Relaxed structures from a DFT study of BCl3 adsorbed on bare amorphous HfO2

They can include metastable forms and reference structures, such as a clean host or a free molecule. Learned potentials proposed many of the starting structures, and made any amorphous part.

A slab (BCl3H6Hf28O59), relaxed in r2SCAN+rVV10 with the first 49 atoms held:
97
Lattice="11.0452 0 0 -0.3012 10.8186 0 0 0 32" pbc="T T F"
H 3.936 6.808 5
O 4.146 7.473 5.655
H 0.503 1.544 6.021
H 2.618 3.776 6.006
O 1.034 0.885 6.479
O 1.971 3.436 6.627
H 6.892 8.544 6.691
O 1.544 9.102 6.869
O 9.528 8.735 7.066
Hf 3.057 7.979 7.209
H 4.377 10.627 7.22
O 2.018 6.307 7.3
O 4.565 9.685 7.311
O 6.901 8.257 7.61
Hf -0.088 9.996 7.559
O 10.165 4.413 7.75
Hf 2.333 1.742 7.914
O 4.261 1.958 7.916
Hf 1.026 4.792 7.981
H 6.879 6.044 7.958
O 9.872 0.572 8.287
O 6.962 5.309 8.578
O 7.571 2.533 8.751
Hf 8.725 8.243 8.782
O 1.72 0.124 8.932
Hf 5.617 9.168 9.042
O 1.548 3.061 9.13
Hf 8.717 4.309 9.109
O 3.958 7.954 9.117
Hf 5.618 2.347 9.356
O 9.403 6.454 9.389
O 10.53 9.066 9.431
O 5.564 0.263 9.567
Hf 8.797 1.012 9.78
O 7.66 9.826 9.836
O 0.983 5.385 9.872
O 5.046 4.194 9.951
O 6.887 7.56 9.973
O 9.74 2.813 10.215
Hf 6.206 5.764 10.69
O 1.466 8.172 10.661
Hf 0.733 10.249 10.7
Hf -0.152 6.857 10.828
Hf 0.517 3.438 10.92
O 7.726 4.499 10.956
O 4.279 2.079 11.061
O 6.846 1.814 11.203
Hf 3.387 7.977 11.179
O 5.192 9.052 11.168
O 9.928 0.197 11.309
O 4.145 6.136 11.317
O 0.987 1.496 11.393
O 10.305 5.044 11.616
O 2.794 10.185 11.57
Hf 5.174 0.304 11.66
Hf 3.971 3.957 11.716
Hf 7.382 8.727 11.748
O 9.465 8.08 11.752
O 1.996 4.146 12.175
O 6.774 6.917 12.481
O 5.721 4.436 12.604
Hf 7.445 3.148 12.657
O 0.459 9.931 12.721
O 6.617 10.435 12.669
O 0.5 6.836 12.921
Hf 10.716 1.046 13.049
O -0.083 3.113 13.22
O 3.047 8.119 13.243
O 8.701 1.623 13.448
O 4.381 0.293 13.536
O 3.763 2.923 13.53
Hf 10.303 5.13 13.601
O 8.347 4.713 13.749
Hf 10.232 8.571 13.735
O 8.093 8.737 13.713
Hf 2.265 10.111 13.717
Hf 1.897 3.313 14.043
O 1.583 1.23 14.145
O 6.238 2.559 14.187
O 3.34 5.324 14.393
Hf 7.533 6.678 14.375
Hf 1.967 6.839 14.367
Hf 7.681 10.698 14.361
O 9.735 10.465 14.471
O 9.582 6.806 14.605
Hf 5.015 4.268 14.742
O 0.876 4.98 14.84
O 1.021 8.612 14.832
Hf 5.007 1.276 15.187
O 6.246 5.629 15.361
O 6.641 0.378 15.694
O 3.243 10.295 15.713
O 4.387 2.924 16.088
Cl 7.207 8.327 16.28
Cl 3.354 7.667 16.609
B 3.507 9.495 16.723
Cl 4.109 10.06 18.262

A slab (BCl3H6Hf28O59), relaxed in r2SCAN+rVV10 with the first 49 atoms held:
97
Lattice="11.0452 0 0 -0.3012 10.8186 0 0 0 32" pbc="T T F"
H 3.936 6.808 5
O 4.146 7.473 5.655
H 0.503 1.544 6.021
H 2.618 3.776 6.006
O 1.034 0.885 6.479
O 1.971 3.436 6.627
H 6.892 8.544 6.691
O 1.544 9.102 6.869
O 9.528 8.735 7.066
Hf 3.057 7.979 7.209
H 4.377 10.627 7.22
O 2.018 6.307 7.3
O 4.565 9.685 7.311
O 6.901 8.257 7.61
Hf -0.088 9.996 7.559
O 10.165 4.413 7.75
Hf 2.333 1.742 7.914
O 4.261 1.958 7.916
Hf 1.026 4.792 7.981
H 6.879 6.044 7.958
O 9.872 0.572 8.287
O 6.962 5.309 8.578
O 7.571 2.533 8.751
Hf 8.725 8.243 8.782
O 1.72 0.124 8.932
Hf 5.617 9.168 9.042
O 1.548 3.061 9.13
Hf 8.717 4.309 9.109
O 3.958 7.954 9.117
Hf 5.618 2.347 9.356
O 9.403 6.454 9.389
O 10.53 9.066 9.431
O 5.564 0.263 9.567
Hf 8.797 1.012 9.78
O 7.66 9.826 9.836
O 0.983 5.385 9.872
O 5.046 4.194 9.951
O 6.887 7.56 9.973
O 9.74 2.813 10.215
Hf 6.206 5.764 10.69
O 1.466 8.172 10.661
Hf 0.733 10.249 10.7
Hf -0.152 6.857 10.828
Hf 0.517 3.438 10.92
O 7.726 4.499 10.956
O 4.279 2.079 11.061
O 6.846 1.814 11.203
Hf 3.387 7.977 11.179
O 5.192 9.052 11.168
O 9.95 0.175 11.273
O 1.004 1.495 11.401
O 4.137 6.117 11.364
O 2.832 10.17 11.528
Hf 5.134 0.291 11.648
O 10.328 5.055 11.602
Hf 4.006 3.975 11.739
O 9.412 8.072 11.798
Hf 7.362 8.698 11.771
O 2.013 4.107 12.16
O 6.757 6.869 12.445
O 5.75 4.394 12.646
O 6.623 10.425 12.609
Hf 7.412 3.113 12.653
O 0.448 9.904 12.735
O 0.482 6.843 12.941
Hf 10.702 1.006 13.006
O 10.933 3.112 13.178
O 3.027 8.125 13.27
O 8.745 1.647 13.381
O 4.363 0.439 13.502
O 8.446 4.694 13.567
Hf 10.382 5.142 13.573
O 3.719 3.284 13.714
Hf 10.188 8.558 13.752
Hf 2.305 10.157 13.839
O 7.984 8.688 13.88
Hf 1.806 3.188 14.003
O 1.504 1.201 14.14
O 6.281 2.362 14.215
Hf 7.523 6.465 14.275
Hf 7.662 10.769 14.272
O 9.687 10.455 14.439
Hf 1.977 6.929 14.451
O 9.532 6.749 14.626
O 1.085 4.953 14.756
O 0.913 8.547 14.866
Hf 5.189 3.926 15.016
O 3.825 5.786 15.031
Hf 4.949 0.807 15.402
O 6.688 5.138 15.376
O 3.125 10.391 15.621
O 6.725 0.014 15.748
Cl 5.618 7.805 15.721
O 4.521 2.534 16.229
B 4.252 6.456 16.173
Cl 2.77 7.492 16.837
Cl 4.802 5.381 17.557

A slab (BCl3H6Hf28O59), relaxed in r2SCAN+rVV10 with the first 49 atoms held:
97
Lattice="11.0452 0 0 -0.3012 10.8186 0 0 0 32" pbc="T T F"
H 3.936 6.808 5
O 4.146 7.473 5.655
H 0.503 1.544 6.021
H 2.618 3.776 6.006
O 1.034 0.885 6.479
O 1.971 3.436 6.627
H 6.892 8.544 6.691
O 1.544 9.102 6.869
O 9.528 8.735 7.066
Hf 3.057 7.979 7.209
H 4.377 10.627 7.22
O 2.018 6.307 7.3
O 4.565 9.685 7.311
O 6.901 8.257 7.61
Hf -0.088 9.996 7.559
O 10.165 4.413 7.75
Hf 2.333 1.742 7.914
O 4.261 1.958 7.916
Hf 1.026 4.792 7.981
H 6.879 6.044 7.958
O 9.872 0.572 8.287
O 6.962 5.309 8.578
O 7.571 2.533 8.751
Hf 8.725 8.243 8.782
O 1.72 0.124 8.932
Hf 5.617 9.168 9.042
O 1.548 3.061 9.13
Hf 8.717 4.309 9.109
O 3.958 7.954 9.117
Hf 5.618 2.347 9.356
O 9.403 6.454 9.389
O 10.53 9.066 9.431
O 5.564 0.263 9.567
Hf 8.797 1.012 9.78
O 7.66 9.826 9.836
O 0.983 5.385 9.872
O 5.046 4.194 9.951
O 6.887 7.56 9.973
O 9.74 2.813 10.215
Hf 6.206 5.764 10.69
O 1.466 8.172 10.661
Hf 0.733 10.249 10.7
Hf -0.152 6.857 10.828
Hf 0.517 3.438 10.92
O 7.726 4.499 10.956
O 4.279 2.079 11.061
O 6.846 1.814 11.203
Hf 3.387 7.977 11.179
O 5.192 9.052 11.168
O 9.942 0.186 11.289
O 4.168 6.14 11.308
O 0.99 1.488 11.371
O 10.319 5.05 11.617
O 2.81 10.2 11.571
Hf 5.131 0.296 11.664
Hf 4.001 3.97 11.75
Hf 7.389 8.72 11.746
O 9.422 8.085 11.838
O 2.028 4.082 12.138
O 6.775 6.892 12.413
Hf 7.465 3.131 12.62
O 5.774 4.433 12.621
O 6.678 10.445 12.577
O 0.469 9.928 12.718
O 0.49 6.84 12.945
Hf 10.752 1.049 13.023
O -0.052 3.126 13.198
O 3.073 8.129 13.251
O 8.748 1.662 13.398
O 3.83 2.845 13.54
O 4.468 0.202 13.589
Hf 10.409 5.152 13.608
O 8.411 4.715 13.683
Hf 10.277 8.546 13.798
Hf 2.267 10.084 13.755
O 7.939 8.662 13.941
Hf 1.953 3.274 14.012
O 1.563 1.236 14.103
O 3.432 5.266 14.095
O 6.31 2.562 14.228
Hf 7.591 6.536 14.198
Hf 7.686 10.761 14.259
O 9.709 10.447 14.425
Hf 2.111 6.793 14.465
Hf 5.067 4.281 14.728
O 9.593 6.78 14.668
O 0.982 4.948 14.824
O 1.039 8.632 14.797
Hf 5.03 1.254 15.24
O 6.265 5.763 15.337
O 6.683 0.256 15.654
O 3.022 10.675 15.737
O 4.418 2.976 16.061
Cl 3.055 7.109 16.631
B 2.754 10.647 17.041
Cl 1.235 10.213 17.768
Cl 4.393 0.42 18.08

A slab (BCl3H6Hf28O59), relaxed in r2SCAN+rVV10 with the first 49 atoms held:
97
Lattice="11.0452 0 0 -0.3012 10.8186 0 0 0 32" pbc="T T F"
H 3.936 6.808 5
O 4.146 7.473 5.655
H 0.503 1.544 6.021
H 2.618 3.776 6.006
O 1.034 0.885 6.479
O 1.971 3.436 6.627
H 6.892 8.544 6.691
O 1.544 9.102 6.869
O 9.528 8.735 7.066
Hf 3.057 7.979 7.209
H 4.377 10.627 7.22
O 2.018 6.307 7.3
O 4.565 9.685 7.311
O 6.901 8.257 7.61
Hf -0.088 9.996 7.559
O 10.165 4.413 7.75
Hf 2.333 1.742 7.914
O 4.261 1.958 7.916
Hf 1.026 4.792 7.981
H 6.879 6.044 7.958
O 9.872 0.572 8.287
O 6.962 5.309 8.578
O 7.571 2.533 8.751
Hf 8.725 8.243 8.782
O 1.72 0.124 8.932
Hf 5.617 9.168 9.042
O 1.548 3.061 9.13
Hf 8.717 4.309 9.109
O 3.958 7.954 9.117
Hf 5.618 2.347 9.356
O 9.403 6.454 9.389
O 10.53 9.066 9.431
O 5.564 0.263 9.567
Hf 8.797 1.012 9.78
O 7.66 9.826 9.836
O 0.983 5.385 9.872
O 5.046 4.194 9.951
O 6.887 7.56 9.973
O 9.74 2.813 10.215
Hf 6.206 5.764 10.69
O 1.466 8.172 10.661
Hf 0.733 10.249 10.7
Hf -0.152 6.857 10.828
Hf 0.517 3.438 10.92
O 7.726 4.499 10.956
O 4.279 2.079 11.061
O 6.846 1.814 11.203
Hf 3.387 7.977 11.179
O 5.192 9.052 11.168
O 9.916 0.176 11.312
O 4.14 6.133 11.325
O 0.97 1.481 11.376
O 2.823 10.197 11.514
Hf 5.108 0.287 11.627
O 10.306 5.038 11.603
Hf 3.941 3.983 11.707
Hf 7.388 8.732 11.734
O 9.426 8.07 11.843
O 1.978 4.133 12.201
O 6.759 6.909 12.389
O 6.654 10.429 12.589
Hf 7.347 3.096 12.71
O 5.719 4.462 12.658
O 0.467 9.892 12.755
O 0.513 6.798 12.883
Hf 10.729 1.03 13.036
O -0.072 3.085 13.245
O 3.045 8.144 13.24
O 8.688 1.649 13.441
O 4.444 0.343 13.515
O 3.808 3.015 13.476
Hf 10.375 5.065 13.585
O 8.385 4.66 13.672
Hf 10.246 8.56 13.801
Hf 2.328 10.129 13.841
O 7.957 8.65 13.927
O 1.561 1.216 14.092
Hf 1.968 3.224 14.129
Hf 7.6 6.519 14.141
Hf 1.957 6.804 14.29
Hf 7.643 10.736 14.278
O 6.208 2.591 14.409
O 3.445 5.445 14.422
O 9.684 10.438 14.451
O 9.6 6.741 14.602
Hf 5.02 4.296 14.777
O 0.946 4.954 14.813
O 0.995 8.475 14.903
O 6.264 5.787 15.264
Hf 4.849 0.954 15.376
O 6.577 0.052 15.637
O 3.12 10.458 15.626
O 3.631 2.804 15.816
B 3.616 3.022 17.218
Cl 4.664 4.602 17.466
Cl 1.962 3.143 17.928
Cl 4.665 1.59 17.982

A slab (BCl3H6Hf28O59), relaxed in r2SCAN+rVV10 with the first 49 atoms held:
97
Lattice="11.0452 0 0 -0.3012 10.8186 0 0 0 32" pbc="T T F"
H 3.936 6.808 5
O 4.146 7.473 5.655
H 0.503 1.544 6.021
H 2.618 3.776 6.006
O 1.034 0.885 6.479
O 1.971 3.436 6.627
H 6.892 8.544 6.691
O 1.544 9.102 6.869
O 9.528 8.735 7.066
Hf 3.057 7.979 7.209
H 4.377 10.627 7.22
O 2.018 6.307 7.3
O 4.565 9.685 7.311
O 6.901 8.257 7.61
Hf -0.088 9.996 7.559
O 10.165 4.413 7.75
Hf 2.333 1.742 7.914
O 4.261 1.958 7.916
Hf 1.026 4.792 7.981
H 6.879 6.044 7.958
O 9.872 0.572 8.287
O 6.962 5.309 8.578
O 7.571 2.533 8.751
Hf 8.725 8.243 8.782
O 1.72 0.124 8.932
Hf 5.617 9.168 9.042
O 1.548 3.061 9.13
Hf 8.717 4.309 9.109
O 3.958 7.954 9.117
Hf 5.618 2.347 9.356
O 9.403 6.454 9.389
O 10.53 9.066 9.431
O 5.564 0.263 9.567
Hf 8.797 1.012 9.78
O 7.66 9.826 9.836
O 0.983 5.385 9.872
O 5.046 4.194 9.951
O 6.887 7.56 9.973
O 9.74 2.813 10.215
Hf 6.206 5.764 10.69
O 1.466 8.172 10.661
Hf 0.733 10.249 10.7
Hf -0.152 6.857 10.828
Hf 0.517 3.438 10.92
O 7.726 4.499 10.956
O 4.279 2.079 11.061
O 6.846 1.814 11.203
Hf 3.387 7.977 11.179
O 5.192 9.052 11.168
O 9.938 0.179 11.288
O 4.138 6.126 11.332
O 0.974 1.505 11.37
O 2.827 10.184 11.491
Hf 5.099 0.279 11.637
O 10.277 5.048 11.593
Hf 3.967 3.954 11.737
Hf 7.381 8.731 11.747
O 9.439 8.076 11.851
O 1.995 4.127 12.201
O 6.755 6.901 12.414
Hf 7.401 3.089 12.635
O 5.713 4.428 12.633
O 6.671 10.448 12.564
O 0.47 9.924 12.747
O 0.546 6.756 12.937
Hf 10.734 1.036 13.016
O -0.074 3.138 13.252
O 3.104 8.133 13.291
O 8.754 1.674 13.388
O 4.47 0.261 13.521
O 3.774 2.891 13.579
Hf 10.261 5.1 13.556
O 8.317 4.726 13.677
Hf 10.251 8.593 13.797
O 7.913 8.684 13.935
Hf 2.328 10.191 13.927
O 1.552 1.233 14.063
Hf 1.925 3.23 14.102
O 6.28 2.455 14.164
Hf 7.525 6.566 14.213
Hf 2.022 6.865 14.349
Hf 7.635 10.795 14.263
O 9.67 10.457 14.435
O 3.297 5.229 14.472
O 9.553 6.789 14.572
Hf 5.057 4.177 14.784
O 0.764 4.997 14.945
O 1.012 8.569 14.863
Hf 4.947 1.078 15.334
O 6.194 5.755 15.325
O 6.643 0.118 15.693
O 3.081 10.692 15.68
O 4.651 2.869 16.172
B 0.738 4.879 16.368
Cl 1.641 3.224 16.723
Cl 1.769 6.349 17.013
Cl 10.123 4.829 17.091
